r2SCAN run on orthorhombic Y3Au2Ga7 [Cmmm] finished: mean Bader charge (Y) = 1.66 e, mean Bader charge (Au) = -1.46 e, mean Bader charge (Ga) = -0.29 e
HSE06 run on trigonal Tl2Ba3PuO9 [P-3m1] finished: calculated band gap = 1.56 eV